Computed values

Task: estimate the detailed balance with unit sticking on RPBE//rev-vdW-DF2 result for MoO2(acac)2 adsorbed on Mo(321) (acac: acetylacetonate) (remark: the same calculation in rev-vdW-DF2 missed its lab check on binding energies; some starts fell apart, so it may be short-lived).
Answer: log10 k_des(200 °C) in s⁻¹ -14.2, log10 k_des(300 °C) in s⁻¹ -7.9 and log10 k_des(400 °C) in s⁻¹ -3.6